monoclinic hafnium oxide, pair made of Si replacing Hf and Sr replacing Hf, charge -1, spin 1/2, about C1 symmetry, nucleus: Sr with 7 O at 2.27 to 2.61 Å, part of the defect, 4.41 Å from the atom with the most spin by hybrid DFT (HSE06) (remark: this charge is never the stable one; the isotropic part lacks core polarization) -> strontium-87 Fermi-contact hyperfine coupling -4.89 MHz, axial hyperfine constant b(⁸⁷Sr) (with A∥ = a + 2b) -1.29 MHz